Calculated properties

Ta_Si at the Σ5 (310)[001] STGB in fluorite-type CoSi2, solute coverage of 1.12 nm⁻² by RPBE (remark: not checked against measurements; a lower structure may exist) → E_seg at the most stable site vs. the same site type in bulk CoSi2 (negative if bound) -1.03 eV